* Sn₈S₃Se₃Te₂ (Pm): rev-vdW-DF2 minimum distance from Se to its nearest neighbors 2.760 Å, distance from selenium to the furthest atom in its first coordination sphere 2.830 Å
* ordered WS₀.₂₅Se₁.₇₅ (Cm): PBE+D3(BJ) minimum distance from Se to its nearest neighbors 2.531 Å, distance from selenium to the furthest atom in its first coordination sphere 2.543 Å